compound	case	functional	remark	result
hexagonal GaN	Nᵢ-Hᵢ, charge +1, spin 1/2, about C1 symmetry, nucleus: Ga with 4 N at 1.89 to 1.97 Å, 2.74 Å from the atom with the most spin	DFT-HSE06	-	quadrupole coupling eQVzz/h of ⁶⁹Ga 45.7 MHz; field-gradient asymmetry η 0.26; net spin on the atom (in its Voronoi cell) 0.022 electrons; net s spin on the atom (in its PAW sphere) 0.005 electrons; net p spin on the atom (in its PAW sphere) 0.021 electrons; net d spin on the atom (in its PAW sphere) 0.007 electrons
bare Si(100), with buckled dimers (p(2×2)) versus amorphous Si3N4 with 4.3 NH2 and 4.3 NH per nm²	initial uptake of methylsilane with no inhibitor, precursor partial pressure 10 Pa	transition-state theory on r2SCAN+rVV10 (no better than guessing on published processes)	this method missed its lab check on sticking probabilities; first steps on ideal surfaces, not a film's selectivity; one patch of a glass that a learned potential made; the limits are for a further step that takes 1 s or no time; the slab has a lower form; this approach missed its lab check on selectivity; uptake on bare Si may be too low	lower limit of log10 of the uptake rate on bare Si over that on Si3N4 (600 °C) 7.9; upper limit of log10 of the uptake rate on bare Si over that on Si3N4 (600 °C) 9.0